Computed values

monoclinic Be₃MgO₄ (Cm) was studied in PBE, where its mean nearest-neighbour (NN) distance of beryllium for a coordination number of 4 equals 1.711 angstrom and its mean nearest-neighbour (NN) distance of magnesium for a coordination number of 4 equals 1.888 angstrom.